Simulation summary

Task: estimate the HSE06 result for the (001) V2CaO6 surface in C2/c (11.1 Å film).
Answer: E_vac − E_VBM 7.97 eV

Task: estimate the r²SCAN result for the (100) InCu3Se4 surface in I-42m (5.6 Å film).
Answer: E_vac − E_VBM 5.06 eV

Q: What does SCAN+rVV10 give for the (100) Sn2Pb3Se2Te3 surface in C2/m (12.7 Å film)?
A: The E_vac − E_VBM is 4.43 eV.

Q: What does HSE06+D3 give for a two-dimensional (2D) nanosheet of Mo2SSeTe2 in Cm (2 layers) (remark: doubtful)?
A: The E_vac − E_VBM is 5.49 eV.

Q: What does r²SCAN+D3(BJ) give for a sheet of HfZr2S3Se3 in R3 (1 layer) (remark: doubtful)?
A: The E_vac − E_VBM is 6.22 eV.

Task: estimate the HISS result for the (100) Al4GaAs2Sb3 surface in I-4m2 (4.2 Å film).
Answer: E_vac − E_VBM 5.65 eV

Q: What does HSE06 give for the (110) surface of Ba2Se3 in I41md (8.6 Å film)?
A: The E_vac − E_VBM is 5.05 eV.

Q: What does PBEsol+D3(BJ) give for the (11-20) Al3In2P5 surface in R3m (6.0 Å film)?
A: The E_vac − E_VBM is 5.55 eV.

Q: What does r²SCAN give for the (10-10) MgS surface in P63mc (6.9 Å film)?
A: The E_vac − E_VBM is 6.92 eV.

Task: estimate the HSE06 result for the (001) GeSi3 surface in Pmmn (21.9 Å film, hydrogen-capped).
Answer: E_vac − E_VBM 5.03 eV

Q: What does HSE06 give for the (11-20) LaCsSTe surface in R3m (4.5 Å film)?
A: The E_vac − E_VBM is 5.15 eV.

Q: What does PBEsol give for the (110) surface of CaCuBi in F-43m (4.7 Å film)?
A: The E_vac − E_VBM is 2.99 eV.